Simulation summary

Sc2VFe3(10-12) slab in P63/mmc; r2SCAN meta-GGA; surface energy 2.10 J/m²
MnIrGa(11-20) slab in P63/mmc; r2SCAN meta-GGA; surface energy 1.70 J/m²
MgCN2 in C2/m, (130) surface; r2SCAN+rVV10; surface energy 0.65 J/m²
ZrNb3Fe8(112) slab in P-4m2; r2SCAN meta-GGA; surface energy 2.63 J/m²